{"formula": "C (carbon)", "sg": "Fd-3m", "case": "substitutional vanadium dopant, charge -1, spin 1, about Td symmetry, nucleus: C with 4 C at 1.49 to 1.56 Å, 2.57 Å from the atom with the most spin, mean of 12 alike", "xc": "DFT-HSE06", "isotropic ¹³C hyperfine coupling a [MHz]": 17.6, "axial ¹³C hyperfine coupling b (A∥ = a + 2b) [MHz]": 1.38, "net spin on the atom (in its Voronoi cell) [electrons]": 0.017, "net s spin on the atom (in its PAW sphere) [electrons]": 0.005, "net p spin on the atom (in its PAW sphere) [electrons]": 0.008}
{"formula": "gaseous MgS", "case": "name: magnesium monosulfide", "xc": "binary-encounter-Bethe (BEB) theory on G0W0 levels//ωB97X-D3(BJ)", "remark": "not checked against measurements", "electron energy at the peak of the ionization cross section [eV]": 42}